| compound | symmetry | case | functional | min. optical phonon freq. at Γ (imag. as negative) [cm⁻¹] |
|---|---|---|---|---|
| GeSi3 | P3m1 | +1.2% biaxial strain in the (0001) plane | PET-OMat-S (machine-learned potential) | 93.33 |
| platinum digermanide (PtGe2) | No. 64 | - | DFT (LDA) | 60.61 |
| beta-lithium aluminide | No. 227 | - | DFT (r2SCAN) | 275.4 |
| HfWO4 | No. 4 | - | PET-MAD-S 1.6 (machine-learned potential) | 114.2 |